{"compound": "tetragonal W3Mo5", "space_group": "P4mm, tetragonal", "method": "PET-MAD-S 1.6 (machine-learned potential)", "atomic volume [Å³/atom]": 15.9}
{"compound": "La6BiAsO12", "space_group": "R-3", "method": "SevenNet-l3i5 (machine-learned potential)", "GH [GPa]": 35.44, "aggregate Young's modulus Y (VRH) [GPa]": 95.51, "elastic constant C11 [GPa]": 189.8, "elastic constant C12 [GPa]": 90.10, "elastic constant C13 [GPa]": 90.61, "elastic constant C33 [GPa]": 96.21}